{"formula": "α-cristobalite SiO2(101) with a single-silanol density of 4.9 nm⁻²", "case": "band of the umbrella of CH3 bonded to two Al (one mode per cell) at the reacting site after the step O-SiMe3* + Al2Me6 → O-Al2Me5* + SiMe4 (earlier: SiMe3(NMe2) binds at O-H and loses NMe2 as HNMe2), simulation cell of 1.6 nm²", "xc": "r2SCAN+rVV10", "remark": "such values missed their lab check in r2SCAN+rVV10; the product may have lower forms", "harmonic wavenumber [cm-1]": 933, "harmonic wavenumber with D in place of H [cm-1]": 733}